Computed values

Re3Ni3IrPt [P-6m2, No. 187] was studied in r2SCAN meta-GGA, where its ΔH_f equals -0.03 eV atom⁻¹.